Relaxed structures from a DFT study of these cases:
- a 2-atom Pd cluster on Pt(111)
- a single Pd adatom on Pt(111)
- a 3-atom Pd cluster on Pt(111)
- a 4-atom Pd cluster on Pt(111)
- a 5-atom Pd cluster on Pt(111)
- a 6-atom Pd cluster on Pt(111)

They can include metastable forms and reference structures, such as a clean host or a free molecule. Learned potentials proposed many of the starting structures, and made any amorphous part.

A slab (Pd6Pt64), relaxed in r2SCAN+rVV10 with the first 32 atoms held:
70
Lattice="11.1036 0 0 5.5518 9.616 0 0 0 25.3" pbc="T T F"
Pt 1.388 0.801 2
Pt 4.164 0.801 2
Pt 6.94 0.801 2
Pt 9.716 0.801 2
Pt 2.776 3.205 2
Pt 5.552 3.205 2
Pt 8.328 3.205 2
Pt 11.104 3.205 2
Pt 4.164 5.609 2
Pt 6.94 5.609 2
Pt 9.716 5.609 2
Pt 12.492 5.609 2
Pt 5.552 8.013 2
Pt 8.328 8.013 2
Pt 11.104 8.013 2
Pt 13.879 8.013 2
Pt 2.776 1.603 4.266
Pt 5.552 1.603 4.266
Pt 8.328 1.603 4.266
Pt 11.104 1.603 4.266
Pt 4.164 4.007 4.266
Pt 6.94 4.007 4.266
Pt 9.716 4.007 4.266
Pt 12.492 4.007 4.266
Pt 5.552 6.411 4.266
Pt 8.328 6.411 4.266
Pt 11.104 6.411 4.266
Pt 13.879 6.411 4.266
Pt 6.94 8.815 4.266
Pt 9.716 8.815 4.266
Pt 12.492 8.815 4.266
Pt 15.267 8.815 4.266
Pt 1.387 2.397 6.537
Pt 4.163 2.414 6.514
Pt 6.942 2.414 6.515
Pt 9.718 2.398 6.537
Pt 2.772 4.801 6.527
Pt 5.553 4.83 6.517
Pt 8.333 4.802 6.528
Pt 11.104 4.798 6.527
Pt 4.173 7.213 6.521
Pt 6.932 7.213 6.522
Pt 9.707 7.198 6.52
Pt 12.501 7.197 6.519
Pt 8.287 9.61 6.498
Pt 11.104 9.581 6.49
Pt 13.921 9.61 6.498
Pt 11.104 0.021 6.559
Pt 4.164 0.714 8.655
Pt 6.939 0.714 8.655
Pt 5.55 3.163 8.721
Pt 2.693 3.234 8.809
Pt 8.408 3.237 8.809
Pt 11.102 3.19 8.835
Pt 9.716 5.595 8.837
Pt 12.492 5.594 8.836
Pt 4.157 5.702 8.811
Pt 6.947 5.702 8.811
Pt 11.104 7.873 8.833
Pt 5.552 8.044 8.835
Pt 8.328 8.003 8.832
Pt 13.879 8.002 8.83
Pt 1.361 0.774 8.912
Pt 9.741 0.775 8.912
Pd 5.552 0.006 10.793
Pd 4.221 4.063 10.827
Pd 6.875 4.063 10.826
Pd 3.153 1.549 10.856
Pd 7.95 1.552 10.854
Pd 5.55 2.197 12.101

A slab (Pd6Pt64), relaxed in RPBE with the first 32 atoms held:
70
Lattice="11.2939 0 0 5.6469 9.7808 0 0 0 25.7336" pbc="T T F"
Pt 1.412 0.815 2.034
Pt 4.235 0.815 2.034
Pt 7.059 0.815 2.034
Pt 9.883 0.815 2.034
Pt 2.824 3.26 2.034
Pt 5.647 3.26 2.034
Pt 8.471 3.26 2.034
Pt 11.294 3.26 2.034
Pt 4.235 5.705 2.034
Pt 7.059 5.705 2.034
Pt 9.883 5.705 2.034
Pt 12.706 5.705 2.034
Pt 5.647 8.15 2.034
Pt 8.471 8.15 2.034
Pt 11.294 8.15 2.034
Pt 14.117 8.15 2.034
Pt 2.824 1.631 4.339
Pt 5.647 1.631 4.339
Pt 8.471 1.631 4.339
Pt 11.294 1.631 4.339
Pt 4.235 4.076 4.339
Pt 7.059 4.076 4.339
Pt 9.883 4.076 4.339
Pt 12.706 4.076 4.339
Pt 5.647 6.521 4.339
Pt 8.471 6.521 4.339
Pt 11.294 6.521 4.339
Pt 14.117 6.521 4.339
Pt 7.059 8.966 4.339
Pt 9.883 8.966 4.339
Pt 12.706 8.966 4.339
Pt 15.529 8.966 4.339
Pt 0.002 0 6.643
Pt 2.824 0.002 6.634
Pt 5.645 0 6.642
Pt 7.056 2.448 6.612
Pt 9.886 2.448 6.612
Pt 1.418 2.451 6.621
Pt 4.229 2.452 6.621
Pt 2.824 4.891 6.647
Pt 5.639 4.894 6.621
Pt 8.471 4.893 6.643
Pt 11.302 4.894 6.621
Pt 4.234 7.328 6.621
Pt 7.057 7.335 6.633
Pt 9.884 7.335 6.633
Pt 12.708 7.328 6.621
Pt 14.117 9.778 6.612
Pt 1.324 0.878 8.923
Pt 4.322 0.878 8.923
Pt 7.048 5.6 8.923
Pt 9.892 5.599 8.923
Pt 5.549 8.195 8.923
Pt 8.47 8.151 8.858
Pt 11.392 8.196 8.923
Pt 7.106 0.843 8.964
Pt 9.835 0.843 8.964
Pt 8.47 3.206 8.964
Pt 2.824 3.312 8.984
Pt 5.655 3.256 8.955
Pt 11.286 3.256 8.955
Pt 4.193 5.682 8.983
Pt 12.749 5.682 8.984
Pt 14.117 8.161 8.955
Pd 2.823 1.56 11.029
Pd 5.709 6.557 11.03
Pd 11.231 6.557 11.028
Pd 8.47 6.535 11.084
Pd 7.071 8.96 11.083
Pd 9.871 8.96 11.083

A slab (Pd6Pt64), relaxed in PBEsol with the first 32 atoms held:
70
Lattice="11.0829 0 0 5.5415 9.5981 0 0 0 25.2529" pbc="T T F"
Pt 1.386 0.799 1.996
Pt 4.156 0.799 1.996
Pt 6.927 0.799 1.996
Pt 9.698 0.799 1.996
Pt 2.771 3.199 1.996
Pt 5.542 3.199 1.996
Pt 8.312 3.199 1.996
Pt 11.083 3.199 1.996
Pt 4.156 5.599 1.996
Pt 6.927 5.599 1.996
Pt 9.698 5.599 1.996
Pt 12.469 5.599 1.996
Pt 5.542 7.998 1.996
Pt 8.312 7.998 1.996
Pt 11.083 7.998 1.996
Pt 13.853 7.998 1.996
Pt 2.771 1.6 4.258
Pt 5.542 1.6 4.258
Pt 8.312 1.6 4.258
Pt 11.083 1.6 4.258
Pt 4.156 4 4.258
Pt 6.927 4 4.258
Pt 9.698 4 4.258
Pt 12.469 4 4.258
Pt 5.542 6.399 4.258
Pt 8.312 6.399 4.258
Pt 11.083 6.399 4.258
Pt 13.853 6.399 4.258
Pt 6.927 8.799 4.258
Pt 9.698 8.799 4.258
Pt 12.469 8.799 4.258
Pt 15.239 8.799 4.258
Pt 2.771 0.007 6.504
Pt 5.545 0.003 6.513
Pt 11.08 0.003 6.513
Pt 1.391 2.411 6.502
Pt 4.15 2.411 6.501
Pt 6.924 2.402 6.495
Pt 9.7 2.402 6.495
Pt 2.771 4.8 6.529
Pt 5.53 4.8 6.501
Pt 8.312 4.796 6.513
Pt 11.095 4.799 6.501
Pt 4.15 7.189 6.501
Pt 6.921 7.196 6.504
Pt 9.704 7.196 6.504
Pt 12.475 7.189 6.502
Pt 13.854 9.596 6.495
Pt 1.299 0.856 8.746
Pt 4.242 0.856 8.745
Pt 6.922 5.498 8.745
Pt 9.703 5.497 8.746
Pt 5.451 8.046 8.745
Pt 8.313 7.999 8.675
Pt 11.174 8.045 8.746
Pt 6.971 0.826 8.799
Pt 9.652 0.826 8.799
Pt 8.312 3.148 8.799
Pt 2.771 3.246 8.822
Pt 5.55 3.196 8.793
Pt 11.074 3.195 8.794
Pt 4.117 5.577 8.821
Pt 12.508 5.576 8.822
Pt 13.854 8.008 8.793
Pd 2.771 1.499 10.8
Pd 5.628 6.449 10.8
Pd 10.995 6.45 10.8
Pd 9.67 8.783 10.849
Pd 8.312 6.429 10.85
Pd 6.953 8.783 10.85

A slab (Pd6Pt64), relaxed in RPBE with the first 32 atoms held:
70
Lattice="11.2939 0 0 5.6469 9.7808 0 0 0 25.7336" pbc="T T F"
Pt 1.412 0.815 2.034
Pt 4.235 0.815 2.034
Pt 7.059 0.815 2.034
Pt 9.883 0.815 2.034
Pt 2.824 3.26 2.034
Pt 5.647 3.26 2.034
Pt 8.471 3.26 2.034
Pt 11.294 3.26 2.034
Pt 4.235 5.705 2.034
Pt 7.059 5.705 2.034
Pt 9.883 5.705 2.034
Pt 12.706 5.705 2.034
Pt 5.647 8.15 2.034
Pt 8.471 8.15 2.034
Pt 11.294 8.15 2.034
Pt 14.117 8.15 2.034
Pt 2.824 1.631 4.339
Pt 5.647 1.631 4.339
Pt 8.471 1.631 4.339
Pt 11.294 1.631 4.339
Pt 4.235 4.076 4.339
Pt 7.059 4.076 4.339
Pt 9.883 4.076 4.339
Pt 12.706 4.076 4.339
Pt 5.647 6.521 4.339
Pt 8.471 6.521 4.339
Pt 11.294 6.521 4.339
Pt 14.117 6.521 4.339
Pt 7.059 8.966 4.339
Pt 9.883 8.966 4.339
Pt 12.706 8.966 4.339
Pt 15.529 8.966 4.339
Pt 1.414 2.44 6.645
Pt 9.88 2.44 6.645
Pt 4.236 2.454 6.63
Pt 7.058 2.454 6.63
Pt 2.822 4.881 6.636
Pt 5.647 4.908 6.628
Pt 8.472 4.881 6.636
Pt 11.294 4.881 6.628
Pt 4.244 7.333 6.625
Pt 7.05 7.333 6.625
Pt 9.875 7.322 6.623
Pt 12.713 7.322 6.623
Pt 11.294 9.75 6.602
Pt 8.434 9.778 6.607
Pt 14.154 9.778 6.607
Pt 11.294 0.022 6.662
Pt 4.234 0.727 8.813
Pt 7.06 0.726 8.813
Pt 5.647 3.221 8.88
Pt 11.294 3.248 8.966
Pt 2.742 3.291 8.966
Pt 8.552 3.291 8.966
Pt 9.884 5.694 8.968
Pt 12.704 5.694 8.968
Pt 4.227 5.794 8.96
Pt 7.068 5.795 8.96
Pt 11.294 8.015 8.978
Pt 8.467 8.139 8.958
Pt 14.122 8.139 8.958
Pt 5.647 8.181 8.968
Pt 1.385 0.791 9.052
Pt 9.909 0.791 9.052
Pd 5.647 0.005 10.996
Pd 4.291 4.133 11.035
Pd 7.001 4.133 11.035
Pd 3.199 1.576 11.063
Pd 8.095 1.576 11.063
Pd 5.647 2.237 12.367

A slab (Pd6Pt64), relaxed in PBEsol with the first 32 atoms held:
70
Lattice="11.0829 0 0 5.5415 9.5981 0 0 0 25.2529" pbc="T T F"
Pt 1.386 0.799 1.996
Pt 4.156 0.799 1.996
Pt 6.927 0.799 1.996
Pt 9.698 0.799 1.996
Pt 2.771 3.199 1.996
Pt 5.542 3.199 1.996
Pt 8.312 3.199 1.996
Pt 11.083 3.199 1.996
Pt 4.156 5.599 1.996
Pt 6.927 5.599 1.996
Pt 9.698 5.599 1.996
Pt 12.469 5.599 1.996
Pt 5.542 7.998 1.996
Pt 8.312 7.998 1.996
Pt 11.083 7.998 1.996
Pt 13.853 7.998 1.996
Pt 2.771 1.6 4.258
Pt 5.542 1.6 4.258
Pt 8.312 1.6 4.258
Pt 11.083 1.6 4.258
Pt 4.156 4 4.258
Pt 6.927 4 4.258
Pt 9.698 4 4.258
Pt 12.469 4 4.258
Pt 5.542 6.399 4.258
Pt 8.312 6.399 4.258
Pt 11.083 6.399 4.258
Pt 13.853 6.399 4.258
Pt 6.927 8.799 4.258
Pt 9.698 8.799 4.258
Pt 12.469 8.799 4.258
Pt 15.239 8.799 4.258
Pt 11.083 0.023 6.542
Pt 1.385 2.396 6.523
Pt 4.153 2.409 6.501
Pt 6.93 2.409 6.501
Pt 9.698 2.395 6.523
Pt 2.77 4.795 6.513
Pt 5.542 4.819 6.505
Pt 8.314 4.795 6.513
Pt 11.083 4.792 6.507
Pt 4.164 7.198 6.505
Pt 6.919 7.198 6.505
Pt 9.69 7.186 6.503
Pt 12.476 7.187 6.504
Pt 8.273 9.593 6.483
Pt 11.083 9.565 6.471
Pt 13.893 9.593 6.484
Pt 4.156 0.717 8.633
Pt 6.927 0.716 8.634
Pt 5.541 3.159 8.702
Pt 2.694 3.233 8.792
Pt 8.39 3.232 8.793
Pt 11.083 3.192 8.799
Pt 9.699 5.591 8.801
Pt 12.467 5.591 8.801
Pt 4.151 5.684 8.793
Pt 6.934 5.684 8.793
Pt 11.084 7.871 8.805
Pt 5.542 8.033 8.794
Pt 8.307 7.989 8.795
Pt 13.861 7.987 8.796
Pt 1.367 0.785 8.884
Pt 9.717 0.785 8.884
Pd 5.541 0.013 10.762
Pd 3.175 1.559 10.834
Pd 7.907 1.558 10.834
Pd 4.22 4.046 10.806
Pd 6.862 4.044 10.806
Pd 5.541 2.193 12.069
